Calculated properties

chd* → cyclo[CH2CHCHCHCHCH]* + H* over molybdenum (110) precovered with 2.7 CH2CHCH2 adsorbates per nm², 1.12 nm² cell, chd: 1,3-cyclohexadiene
functional: RPBE//rev-vdW-DF2
remark: the layer rearranges into a higher form than its reference, and a lower one may exist; the reactant is unbound in this method, so this means little
transition-state energy relative to the adsorbed reactant: 0.29 eV

the reaction CH3OH* → CH3O* + H* on Ru(0001) precovered with 3.1 Me-amd per nm², 1.59 nm² cell, Me-amd: N,N'-dimethylacetamidinate
functional: optB88-vdW//rev-vdW-DF2
remark: the same calculation in rev-vdW-DF2 missed its lab check on clean surfaces' barriers
transition-state energy relative to the adsorbed reactant: 0.76 eV
Ea,rev (from separately adsorbed products): 1.05 eV
transition-state energy relative to the gas-phase reactant: 0.39 eV

loss of one H atom from adsorbed CH3CH(CH3)OH to the Rh(111) surface, leaving CH3CH(CH2)OH* and H*, at a chlorine precoverage of 6.0 atoms per nm², 1.01 nm² of surface per periodic cell
functional: rev-vdW-DF2
remark: this method missed its lab check on clean surfaces' barriers
transition-state energy relative to the adsorbed reactant: 0.84 eV
change in transition-state energy from the clean surface, with both energies relative to the gas: 0.13 eV